First-principles data

formula  symmetry  system  functional  remark  result
monoclinic HfO2  P21/c  C on O's site next to La on Hf's site, on the O site with 4 Hf neighbours at a mean 2.20 Å, net spin 1 μB at charge -2 and 0 μB at charge -3, in a metastable form at charge -3  r2SCAN  the pair isn't bound at some charges; such energies were too low in their lab check  vertical emission energy if radiative (electron capture at charge -2) 0.50 eV; vertical photoionization energy (electron release from charge -3) 2.28 eV
3C-silicon carbide  -  Fe-on-Si substitution, total magnetic moment 3 μB for q = +1 and 4 μB for q = 0  HSE06  such energies were too low in their lab check  vertical emission energy if radiative (electron capture at charge +1) 1.37 eV; vertical photoionization energy (electron release from charge 0) 1.94 eV; vertical emission energy if radiative (hole capture at charge 0) 0.28 eV; vertical photoionization energy (hole release from charge +1) 0.86 eV
diamond cubic silicon  Fd-3m, #227  Ge–Pt defect pair (Ge(Si)–Pt(Si)), total magnetic moment 1 μB for q = +1 and 0 μB for q = 0  DD-r²SCAN  the spin is unsure; the pair isn't bound at some charges; such values missed their lab check  vertical emission energy if radiative (electron capture at charge +1) 0.58 eV; vertical photoionization energy (electron release from charge 0) 0.90 eV; vertical emission energy if radiative (hole capture at charge 0) 0.25 eV; vertical photoionization energy (hole release from charge +1) 0.57 eV
β-Ga2O3  C2/m  Zr on Ga's site next to a vacancy of Ga, on the Ga site with 4 O neighbours at a mean 1.84 Å and the Ga site with 4 O neighbours at a mean 1.84 Å, net spin 2 μB at charge 0 and 1 μB at charge -1  HSE06  it has rearranged away from the named sites; one charge is never the lowest (negative U); the host also self-traps holes; such energies were too low in their lab check  vertical emission energy if radiative (hole capture at charge -1) 0.62 eV; vertical photoionization energy (hole release from charge 0) 3.16 eV
anatase titanium dioxide  -  Fe-on-Ti substitution, total magnetic moment 4 μB for q = +2 and 3 μB for q = +1  DD-r²SCAN  the same atoms are lower as another defect; the spin is unsure; such values missed their lab check  vertical emission energy if radiative (electron capture at charge +2) 1.81 eV